Calculated properties

At the r²SCAN level, Br hopping between interstitial positions in rutile SnO2 (space group P42/mnm, #136) (path: the lowest for long-range travel along one line, charge +1) (remark: not checked against measurements) shows a migration energy of 0.42 eV.